Computed values

Within BLYP, a (11-20) slab of GaAlAs<sub>2</sub> (R3m, #160) (film thickness 4.0 Å) is found to have an electron affinity of 3.15 eV.

In experiments on AgCl (Fm-3m), the electron affinity is 3 eV. Within DFT-PBEsol, a (001) slab of rocksalt AgCl (film thickness 5.4 Å) is found to have an electron affinity of 4.46 eV.

Within DFT-r2SCAN, a (100) slab of CsO<sub>3</sub>Cl (Pmn2<sub>1</sub>, #31) (film thickness 13.1 Å) is found to have an electron affinity of 0.79 eV.

Within DFT (LDA), a (11-20) slab of Ga<sub>3</sub>AlPAs<sub>3</sub> (R3m, #160) (film thickness 6.0 Å) is found to have an electron affinity of 5.05 eV.